DFT results

formula	symmetry	case	method	ΔE_sub [eV]
monoclinic AcLaRb2S4	P2/m, #10	P-for-S substitution (next to 2 Ac, 1 La and 3 Rb), 1 in every 16 substituted	r2SCAN	3.48